Computed values

SiO adsorbed on Si-terminated tetragonal WSi2(112) | optB88-vdW//rev-vdW-DF2 (remark: the same calculation in rev-vdW-DF2 missed its lab check) | adsorption energy (negative values indicate binding): -2.32 eV | formation energy referenced to gas-phase H₂O, SiH₄ and H₂: -1.09 eV
RuCp2 adsorbed on Ru(0001) precovered with 1.9 (Cp) per nm², cell cross-section 1.59 nm^2 | rev-vdW-DF2 (remark: this method missed its lab check on clean surfaces) | adsorption energy (negative values indicate binding): -0.63 eV
Ir(111) with adsorbed HF | optB88-vdW//rev-vdW-DF2 (remark: the same calculation in rev-vdW-DF2 missed its lab check) | adsorption energy (negative values indicate binding): -0.19 eV
SiMe3(NEt2) adsorbed on amorphous Si3N4 with 4.3 NH2 and 4.3 NH per nm², non-dissociative adsorption, θ = 0.86 nm⁻² | ωB97M-V//r2SCAN+rVV10 (remark: not checked against measurements; one small patch, and a learned potential made the glass; the surface is metastable, as it has a lower form) | E_ads (negative for stable adsorption): -0.92 eV
HfI₄ adsorbed on 4H-SiC(0001) with monolayer OH termination of the top Si atoms, non-dissociative adsorption, θ = 1.02 nm⁻² | HSE06-D3//r2SCAN+rVV10 (remark: not checked against measurements; an idealized termination) | E_ads (negative for stable adsorption): -1.22 eV
MoOCl4 adsorbed on Mo(110), with half a layer of O in threefold hollows (2×1), coverage 0.89 per nm², intact | r2SCAN+rVV10 (remark: not checked against measurements; partly dissociated, with a bond stretched by over 18%; at best metastable, as a reacted form is lower in r2SCAN+rVV10) | E_ads (negative for stable adsorption): -3.41 eV
CH2F2 adsorbed on α-cristobalite SiO2(101) with 2.4 OSiMe3 and 2.4 OH per nm², coverage 0.61 per nm², intact | r2SCAN+rVV10 (remark: not checked against measurements; one of several forms of this termination) | E_ads (negative for stable adsorption): -0.46 eV
AlMe2Cl adsorbed on bare RuAl(110), coverage 1.00 per nm², intact | vdW-DF2 (remark: the same calculation in r2SCAN+rVV10 missed its lab check; counts from the monomer, though the vapour can be largely dimers; at best metastable, as a reacted form is lower in r2SCAN+rVV10) | E_ads (negative for stable adsorption): -1.04 eV
SiH2(NEt2)2 adsorbed on bare NiSi(010), in the setting Pnma, whose b is the shortest axis, non-dissociative adsorption, θ = 0.44 nm⁻² | vdW-DF2 (remark: not checked against measurements; the thin slab distorts; the surface is metastable, as it has a lower form) | E_ads (negative for stable adsorption): -0.59 eV
InMe3 adsorbed on fluorinated rutile TiO2(110), with 5.2 terminal F and 5.2 bridging F per nm², non-dissociative adsorption, θ = 0.87 nm⁻² | HSE06-D3//r2SCAN+rVV10 (remark: not checked against measurements; partly dissociated, with a bond stretched by over 18%; the gap nearly closes, so it's sensitive to the cell and method; depends on the slab's thickness; the surface is metastable, as it has a lower form; at best metastable, as a reacted form is lower in r2SCAN+rVV10) | E_ads (negative for stable adsorption): -1.11 eV
AlCl₃ on the Si(100)-(2×1):F surface, one F on every dimer atom, non-dissociative adsorption, θ = 0.85 nm⁻² | RPBE-D3//r2SCAN+rVV10 (remark: not checked against measurements; counts from the monomer, though the vapour can be largely dimers; at best metastable, as a reacted form is lower in r2SCAN+rVV10) | E_ads (negative for stable adsorption): -0.61 eV
O₂ on hydroxylated wz-ZnO(0001) with 5.6 nm⁻² bridging OH, non-dissociative adsorption, θ = 0.92 nm⁻² | rev-vdW-DF2//r2SCAN+rVV10 (remark: not checked against measurements; the slab has an unscreened polarization field) | E_ads (negative for stable adsorption): -0.14 eV
Rh(111) with adsorbed Al(CH₃)₃ | rev-vdW-DF2 (remark: this method missed its lab check) | adsorption energy (negative values indicate binding): -2.23 eV | ΔE_f (vs. Al(s), CH₄(g), H₂(g)): -0.22 eV
H₂S on the TiN(111) surface passivated by 1 ML of oxygen in the next nitrogen lattice sites, a third of it O-H groups and the rest bare O, non-dissociative adsorption, θ = 1.08 nm⁻² | rev-vdW-DF2 (remark: not checked against measurements; an idealized termination) | E_ads (negative for stable adsorption): -0.47 eV
EtSH adsorbed on bare β-Ga2O3(010), coverage 0.73 per nm², intact | rev-vdW-DF2//r2SCAN+rVV10 (remark: not checked against measurements; the surface is metastable, as it has a lower form; at best metastable, as a reacted form is lower in r2SCAN+rVV10) | E_ads (negative for stable adsorption): -1.49 eV
atomic Cl adsorbed on bare bixbyite In2O3(111), surface concentration 0.56E14 cm-2 | r2SCAN+rVV10 (remark: not checked against measurements) | E_ads (negative for stable adsorption): -2.12 eV | ΔE_ads relative to ½ Cl₂(g): -0.81 eV
GaMe3 adsorbed on amorphous Al2O3 with 7.2 F per nm², non-dissociative adsorption, θ = 0.90 nm⁻² | HSE06-D3//r2SCAN+rVV10 (remark: not checked against measurements; one small patch, and a learned potential made the glass; the surface is metastable, as it has a lower form; at best metastable, as a reacted form is lower in r2SCAN+rVV10; a bond of the surface opens) | E_ads (negative for stable adsorption): -0.96 eV
benzene adsorbed on bare Ge(100), with buckled dimers (p(2×2)), coverage 0.78 per nm², intact | rev-vdW-DF2//r2SCAN+rVV10 (remark: the same calculation in r2SCAN+rVV10 missed its lab check) | E_ads (negative for stable adsorption): -0.38 eV
tBuOH adsorbed on hydroxylated monoclinic HfO2(-111), with 2.3 terminal OH and 2.3 bridging OH per nm², non-dissociative adsorption, θ = 0.76 nm⁻² | ωB97M-V//r2SCAN+rVV10 (remark: not checked against measurements) | E_ads (negative for stable adsorption): -1.51 eV
SiCl4 adsorbed on Si-terminated C54-TiSi2(111) precovered with 8.8 Si per nm², 1.36 nm² cell | rev-vdW-DF2 (remark: this method missed its lab check on clean surfaces) | adsorption energy (negative values indicate binding): -0.39 eV | coverage-induced change in adsorption energy from the clean surface (positive if weaker): -0.01 eV
NH₃ on the GaN(0001) surface with 3/4 ML OH and 1/4 ML H₂O on the top Ga atoms, non-dissociative adsorption, θ = 0.95 nm⁻² | ωB97M-V//r2SCAN+rVV10 (remark: not checked against measurements; the slab has an unscreened polarization field; the surface is metastable, as it has a lower form; at best metastable, as a reacted form is lower in r2SCAN+rVV10) | E_ads (negative for stable adsorption): -0.49 eV
SiH₂I₂ on H-terminated Si₀.₅Ge₀.₅(100)-(2×1), with one H per dimer atom, non-dissociative adsorption, θ = 0.82 nm⁻² | HSE06-D3//r2SCAN+rVV10 (remark: not checked against measurements; one random arrangement of the alloy) | E_ads (negative for stable adsorption): -0.66 eV
SF₆ adsorbed on an isolated graphene sheet, non-dissociative adsorption, θ = 0.77 nm⁻² | r2SCAN+rVV10 (remark: not checked against measurements) | E_ads (negative for stable adsorption): -0.25 eV
AsH₃/CoSi₂(111) adsorption system, bare substrate with Si-Co-Si trilayer termination, non-dissociative adsorption, θ = 0.91 nm⁻² | RPBE (remark: not checked against measurements) | E_ads (negative for stable adsorption): -0.52 eV
SiPh(OMe)3 adsorbed on bare W(110), coverage 0.67 per nm², intact | rev-vdW-DF2 (remark: the same calculation in r2SCAN+rVV10 missed its lab check) | E_ads (negative for stable adsorption): -4.12 eV
acetic acid adsorbed on hydroxylated bixbyite Y2O3(111), with 3.1 bridging OH per nm², non-dissociative adsorption, θ = 0.52 nm⁻² | ωB97M-V//r2SCAN+rVV10 (remark: not checked against measurements; at best metastable, as a reacted form is lower in r2SCAN+rVV10) | E_ads (negative for stable adsorption): -1.53 eV
Cl₂ on free-standing monolayer MoS₂ with 1/16 of the top-layer S atoms removed, non-dissociative adsorption, θ = 0.72 nm⁻² | r2SCAN+rVV10 (remark: not checked against measurements; at best metastable, as a reacted form is lower in r2SCAN+rVV10) | E_ads (negative for stable adsorption): -0.26 eV
SiO on the Si-terminated (101̄2) surface of NbSi₂ | rev-vdW-DF2 (remark: this method missed its lab check) | adsorption energy (negative values indicate binding): -2.76 eV | formation energy referenced to gas-phase H₂O, SiH₄ and H₂: -1.45 eV